DFT results

When Ti_Ni in δ-Ni<sub>2</sub>Si(100) (Ni-terminated, 0.7 Å below the surface) (axes b < a < c) is calculated with BEEF-vdW on rescaled rev-vdW-DF2 geometries (remark: the same calculation in rev-vdW-DF2 missed its lab check on pure metals; a host atom moved far off its site), the segregation energy (from the like site 3.8 Å deep, negative if this site is favored) is 0.03 eV.
When the first transition state in the aqueous cleavage of the Si-Cl bond of SiCl(OH)2-Cl by HF2⁻ (3 further explicit waters, etchant at 1 mol/L, associative path; at this point: Si-F forms) is calculated with B3LYP-D4/C-PCM, the Si-Cl distance (bond to the leaving group) is 2.129 Å, the magnitude of the imaginary frequency is 198 cm-1, the Si-F distance (forming bond) is 2.322 Å and the angle between the forming bond and the bond to the leaving group is 173 degrees.
When an In atom (bonded to 6 O; 3.59 Å from the defect) at interstitial H (charge -1; as H on metal; nearest metals Zn at 1.7 Å, Ga at 1.9 Å, Zn at 2.6 Å, Ga at 2.9 Å and In at 3.0 Å) in amorphous mixed oxide of indium, gallium and zinc in the atomic proportions 1:2:1 is calculated with LAK on r2SCAN geometries (remark: such values missed their lab check, which had only other elements; a learned potential made the glass; usually not the lowest form at this charge; includes a lasting rearrangement of the glass; the sign means little, as η is near 1), the quadrupole coupling C_Q of ¹¹⁵In is -109 MHz.
We ran binary-encounter-Bethe (BEB) theory on Hartree-Fock orbitals with an ωB97M-V threshold on gaseous Si(OMe)3(OiPr) (name: isopropoxytrimethoxysilane) (remark: not checked against measurements) and found that its total electron-impact ionization cross section at 100 eV is 23.6 Å², its total electron-impact ionization cross section at 200 eV is 19.5 Å², its total electron-impact ionization cross section at 500 eV is 11.8 Å² and its total electron-impact ionization cross section at 1000 eV is 7.23 Å².
When the splitting of surface-bound CH<sub>2</sub>N into surface-bound CH<sub>2</sub> and one nitrogen adatom on the hafnium/nitrogen-terminated (100) face of HfN is calculated with r2SCAN+rVV10//rev-vdW-DF2 (remark: not checked against measurements; the program warned about an electronic state), the reaction energy (each species adsorbed separately) is 0.64 eV.
When Ge-alloyed polar Pca2₁ Hf<sub>0.5</sub>Zr<sub>0.5</sub>O<sub>2</sub> with Ge on 9.38% of cation sites (stress-free, one quasi-random Zr15Hf14Ge3O64 cell, uniform polarization reversal through the tetragonal structure) is calculated with r2SCAN+rVV10, the mean travel of the anions relative to the cations is 0.431 Å and the effective charge of an anion over its travel is -1.93 e.
We ran PBEsol on interstitial F at the Σ3 (112)[1-10] symmetric tilt grain boundary in L12 Al3Sc (one solute atom per 1.64 nm²) (remark: not checked against measurements; the cut leaves faces that lie above the crystal's plain ones) and found that its Rice-Wang change in the work of separation per solute atom (negative if embrittling) (solute at its most stable site on either fracture surface) is -2.06 eV.
When oxygen-vacancy–fluorine complex near the interface of an amorphous HfO<sub>2</sub> film on amorphous InGa<sub>3</sub>Zn<sub>2</sub>O<sub>8</sub> (0.7 Å into the amorphous InGa3Zn2O8 from interface 1) is calculated with HSE06 (remark: one site in one model; shallow levels aren't counted), the stable charge across the gap of amorphous InGa3Zn2O8 is 1 e.
When P42/nmc-phase ZrO<sub>2</sub> whose cation sites are 6.25% Gd and whose O sites are 1.56% vacant, the vacancies compensating the dopant (clamped to the polar phase's (111) plane at -3% biaxial strain, in its own lowest orientation, one quasi-random Zr30Gd2O63 cell) is calculated with PBEsol (remark: the same calculation in r2SCAN+rVV10 missed its lab check; the tetragonal cell is distorted, and is tetragonal only on average), the mean static permittivity (at fixed strain) is 26.0, the static permittivity normal to the film (at fixed strain, with its fourfold axis at about 55° to the film's normal) is 21.8, the lowest principal static permittivity (at fixed strain) is 18.8, the middle principal static permittivity (at fixed strain) is 23.8 and the highest principal static permittivity (at fixed strain) is 35.5.
When the unimolecular decomposition PbF<sub>3</sub>⁻ → F + PbF<sub>2</sub>⁻ in vacuum is calculated with ωB97M-V//ωB97X-D3(BJ) (remark: not checked against measurements), the dissociation energy at 0 K is 5.17 eV.
When the wet-etch reaction in which HF in water breaks the Si-Si bond of silicon modeled as a Si(SiH<sub>3</sub>)F<sub>2</sub>-SiH<sub>3</sub> cluster (1 further explicit water, etchant at 1 mol/L, direct path with no adduct) is calculated with ωB97M-V/SMD//B3LYP-D4 (remark: this method missed its lab check), the Gibbs energy barrier at 25 °C (largest rise from the reactants or any minimum reached first) is 114.1 kJ/mol, the log10 of the Eyring rate per bond in s⁻¹ (25 °C, 1 mol/L of etchant) is -7.2 and the log10 of the second-order Eyring rate constant per bond in L mol⁻¹ s⁻¹ (25 °C, dilute limit) is -7.2.
When the reaction N-H* + Ru(EtCp)2 → N-Ru(EtCp)* + EtCpH (Ru(EtCp)2 = bis(ethylcyclopentadienyl)ruthenium) at a full inhibitor layer of butanoic acid (bound by nPrCOOH + NH2* → C4H7O2* + NH3; 4.3 per nm²) on amorphous Si3N4 with 4.3 NH2 and 4.3 NH per nm² (1.16 nm² cell) is calculated with rev-vdW-DF2//r2SCAN+rVV10 (remark: not checked against measurements; from a constrained structure, not a true saddle; its edge-sharing tetrahedra may be unusually reactive; one patch of a glass that a learned potential made; the slab has a lower form), the transition-state energy (relative to the separated reactants) is 5.59 eV, the activation barrier (from the adsorbed state) is 6.33 eV and the shift of the transition-state energy by the inhibitor (inhibited less uninhibited surface, each at its best site) is 3.97 eV.
We ran r²SCAN on a Zn atom (bonded to 5 O; 3.42 Å from the defect) at interstitial H (charge -1; as H on metal; nearest metals In at 1.9 Å, In at 2.0 Å, Zn at 3.3 Å, Zn at 3.3 Å and Ga at 3.3 Å) in glassy InGaZnO<sub>4</sub> (remark: not checked against measurements; a learned potential made the glass; usually not the lowest form at this charge; without the cell's charged background, about 0.2 eV higher per unit of positive charge; with the core hole its sign may differ) and found that its initial-state Zn 1s binding-energy shift (relative to its element's mean in the defect-free film) is -0.08 eV and its initial-state Zn 1s binding-energy shift (relative to the same atom without the defect) is -0.05 eV.
We ran ωB97M-V//ωB97X-D3(BJ) on the gas-phase dissociative electron attachment e⁻ + InMe(OSiMe3) → In(OSiMe3)⁻ + CH3 (remark: not checked against measurements) and found that its thermochemical threshold energy at 0 K is 0.34 eV.
When wurtzite AlN with Zn on 6.25% of the cation sites and W on 2.08% of the cation sites (stress-free, one quasi-random Al44Zn3WN48 cell, lowest unconstrained path found for polarization reversal in 48 formula units) is calculated with PBEsol (remark: not checked against measurements), the switching barrier is 76.3 meV per formula unit.
We ran ωB97M-V/C-PCM//B3LYP-D4 on the hydrolysis by H2O(l) of the P–O linkage in phosphosilicate glass modeled as the PO(OH)<sub>2</sub>-OSi(OH)<sub>3</sub> cluster (3 further explicit waters, in pure water, a second alternative to the lowest path found, dissociative path) (remark: this method missed its lab check; rough, as a constrained structure stands in for a saddle) and found that its Gibbs energy barrier at 25 °C (largest rise from the reactants or any minimum reached first) is 169.0 kJ/mol.
When hydroxylated α-Al<sub>2</sub>O<sub>3</sub>(0001) (15.3 μ-OH nm⁻²) after F-for-OH substitution at 5.1 nm⁻² (1.37 nm² cell) is calculated with HSE06//r2SCAN+rVV10, the shift of the vacuum level from the unmodified surface (against the potential deep in the slab) is 1.20 eV.
When an O atom (bonded to 2 In and 2 Zn; 3.05 Å from the defect) at interstitial H (charge -1; as H on metal; nearest metals Zn at 1.6 Å, Zn at 1.8 Å, Zn at 2.3 Å, Zn at 3.1 Å and In at 3.3 Å) in amorphous In-Zn oxide (In:Zn = 1:2) is calculated with r²SCAN (remark: such values missed their lab check; a learned potential made the glass; usually not the lowest form at this charge; includes a lasting rearrangement of the glass), the quadrupole coupling C_Q of ¹⁷O is 2.51 MHz and the field-gradient asymmetry η is 0.70.
When one scandium atom on an unsupported, defect-free monolayer of GaS is calculated with rev-vdW-DF2 on r2SCAN+rVV10 geometries (remark: the same calculation in r2SCAN+rVV10 missed its lab check; a lower state that displaces an atom of the sheet isn't counted), the binding energy (at its deepest site, against the free atom, positive if bound) is 2.68 eV.
When B_Si at the (0001) double Shockley stacking fault (2SSF) of type (6,2) in SiC (silicon carbide) (space group No. 186) (4H polytype, Zhdanov numbers counted towards the Si face, charge -1) is calculated with PBEsol on rescaled r2SCAN geometries (VASP) (remark: not checked against measurements; uncertain by about 0.01 eV from the potential step across the fault), the segregation energy (on the site nearest the fault plane, negative if bound, from the bulk's hexagonal site, from the side of the polar fault on which the guest's energy is lower) is 0.182 eV and the segregation energy (on the lowest site near the fault, negative if bound, from the bulk's hexagonal site, from the side of the polar fault on which the guest's energy is lower) is 0.057 eV.
We ran PBEsol on HSE06 geometries on an O vacancy (charge 0; 0.7 Å into the amorphous SiO2 from the interface; nearest its centre are Si at 1.3 Å, Si at 1.4 Å and O at 2.4 Å) in a stack of SiO2 on Si0.75Ge0.25(001) strained to Si (remark: atoms' shifts narrowly missed their lab check; one small model of the interface; the alloy is an ordered stand-in) and found that its initial-state O 1s binding-energy shift caused by the defect (one atom 3.4 Å from the defect's centre) is 0.06 eV, its initial-state Si 2p binding-energy shift caused by the defect (one atom 3.4 Å from the defect's centre) is 0.11 eV, its initial-state O 1s binding-energy shift caused by the defect (one atom 3.7 Å from the defect's centre) is 0.05 eV, its initial-state O 1s binding-energy shift caused by the defect (one atom 3.8 Å from the defect's centre) is 0.02 eV, its initial-state Si 2p binding-energy shift caused by the defect (mean over 2 atoms 3.9 Å from the defect's centre) is -0.01 eV and its initial-state Si 2p binding-energy shift caused by the defect (mean over 2 atoms 4.0 Å from the defect's centre) is 0.03 eV.
We ran PBE0-D3(BJ)//ωB97X-D3(BJ) on the gas-phase dissociation Ru(C6H6)(C4H6) → Ru(C6H6) + 1,3-C4H6 (ligand: butadiene) (remark: not checked against measurements) and found that its bond dissociation energy at 0 K is 3.48 eV.
When the etch step (*Ge)(*GeH)(*Si)SiH + HF(g) → (*Ge)(*GeH)(*Si)SiF + H2(g) (HF replacing H) on (100)-(2×1) Si<sub>0.5</sub>Ge<sub>0.5</sub> with one H on each dimer atom (at a site where one Si atom starts bonded to H at 1.49, Si at 2.36, Ge at 2.40, Ge at 2.45 Å, 1.22 nm² cell) is calculated with ωB97M-V//r2SCAN+rVV10 with a CCSD(T) cluster correction (remark: r2SCAN+rVV10 missed its lab check on barriers; one random arrangement of the alloy), the activation barrier (from the adsorbed state) is 1.62 eV, the transition-state energy (relative to the separated reactants) is 1.43 eV, the reverse barrier (from the adsorbed products) is 2.43 eV and the overall barrier (largest rise from any state to a later one, desorption included) is 1.62 eV.
We ran r²SCAN on a fluorine–arsenic defect pair (F<sub>O</sub>–As<sub>Si</sub>) in low quartz (silica) (charge -2) (remark: such values missed their lab check) and found that its initial-state O 1s binding-energy shift from the perfect crystal (one atom 2.4 Å from the defect's centre) is -3.00 eV, its initial-state O 1s binding-energy shift from the perfect crystal (one atom 2.5 Å from the defect's centre) is -1.79 eV, its initial-state O 1s binding-energy shift from the perfect crystal (one atom 2.7 Å from the defect's centre) is -1.86 eV, its initial-state O 1s binding-energy shift from the perfect crystal (one atom 3.5 Å from the defect's centre) is -1.34 eV, its initial-state O 1s binding-energy shift from the perfect crystal (one atom 3.6 Å from the defect's centre) is -1.98 eV and its initial-state O 1s binding-energy shift from the perfect crystal (one atom 3.8 Å from the defect's centre, the 3rd highest in value of 3 sorts there) is -2.24 eV.
We ran HSE06-D3(BJ)//r2SCAN+rVV10 on the reaction O-H* + HfCp2Cl2 → O-Hf(C5H5)Cl2* + CpH (HfCp2Cl2 = dichlorobis(cyclopentadienyl)hafnium) on hydroxylated monoclinic ZrO<sub>2</sub> (-111) surface with a bridging OH density of 4.5 nm⁻² (1.33 nm² cell) (remark: r2SCAN+rVV10 missed its lab check on barriers; a higher saddle may lie on the way; a lower path may exist; other bonds change too) and found that its transition-state energy (relative to the separated reactants) is -0.84 eV and its largest barrier from a minimum on the path itself is 1.39 eV.
We ran harmonic transition-state theory on r2SCAN+rVV10//rev-vdW-DF2 on cleavage of chlorine from surface-bound SiCl<sub>3</sub>, with SiCl<sub>2</sub> and Cl both staying adsorbed, on TaSi<sub>2</sub>(10-12) terminated by silicon (remark: the same calculation in rev-vdW-DF2 missed its lab check on barriers) and found that its log10 of the forward rate constant in s⁻¹ (200 °C) is 9.5, its log10 of the forward rate constant in s⁻¹ (300 °C) is 10.0, its log10 of the forward rate constant in s⁻¹ (400 °C) is 10.4 and its log10 of the backward rate constant in s⁻¹ (300 °C, per site at unit coverages) is 7.1.
When Sn-alloyed polar Pca2₁ Hf<sub>0.5</sub>Zr<sub>0.5</sub>O<sub>2</sub> with Sn on 18.8% of cation sites (stress-free, one quasi-random Hf13Zr13Sn6O64 cell, uniform polarization reversal with oxygen crossing the cation planes, through Pbcm) is calculated with r2SCAN+rVV10 (remark: not checked against measurements), the switching barrier is 147.5 meV per formula unit, the energy of the reversed state relative to the start, with the dopants left in place is 2.0 meV per formula unit and the spontaneous polarization (half the charge switched along c) is 74.1 μC/cm².
When the (431) twin boundary in θ-CuAl2 is calculated with PBEsol (remark: not checked against measurements), the work of separation is 2.26 J/m².
We ran scalar-relativistic MP2 on a pair of neutral Sc and Re atoms in vacuum (lowest electronic state found, head-on collision, by centre-of-mass energy) (remark: not checked against measurements) and found that its distance of closest approach (at 300 eV) is 0.837 Å, its distance of closest approach (at 1000 eV) is 0.619 Å and its distance of closest approach (at 3000 eV) is 0.4423 Å.
We ran ωB97M-V//ωB97X-D3(BJ) on the unimolecular decomposition GeH<sub>3</sub>I⁻ → I + GeH<sub>3</sub>⁻ in vacuum (remark: not checked against measurements) and found that its dissociation energy at 0 K is 1.82 eV.
When a single Ca interstitial in a-C:H with 36% H content (charge +1, mean over cells) is calculated with DD-PBE0 on r2SCAN geometries (remark: not checked against measurements; the glass is a bond-switching model; charge or spin leaves the guest in some cells), the barrier to migrate 10 Å from its lowest site is 1.84 eV.
We ran r²SCAN on zinc blende AlN with B on 16.7% of the cation sites and Y on 16.7% of the cation sites (stress-free, one quasi-random Al32B8Y8N48 cell) (remark: not checked against measurements) and found that its energy relative to the wurtzite phase is 65.1 meV per formula unit.